Simulation summary

Formula; Space group; Method; Bulk density of states at the Fermi energy [states/(eV atom)]
orthorhombic hafnium silicide HfSi2; Cmcm, orthorhombic; PBEsol on rescaled r2SCAN geometries; 0.227